A surface Al atom (bonded to 5 O, and to N of the adsorbate; 1.9 Å below the adsorbate-free surface's top heavy atom) beside intact adsorbed HNEtMe on amorphous Al2O3 with 7.2 OH per nm² (coverage 0.90 per nm²) was studied in PBEsol ΔSCF on r2SCAN+rVV10 geometries (remark: one small patch, and a learned potential made the glass; the surface is metastable, as it has a lower form), where its EB(Al 2p3/2) − EB(substrate Al 2p3/2) equals 0.43 eV.